First-principles data

Formula & Symmetry & Method & Remark & ΔE$_{mix}$ vs. I4/mcm SrHfO$_3$ and I4/mcm SrZrO$_3$ [meV atom⁻¹] \\
\hline
ordered SrHf$_{0.5}$Zr$_{0.5}$O$_3$ & No. 87 & SevenNet-0 (machine-learned potential) & doubtful: the cell and its end members may not have kept one structure & -0.607 \\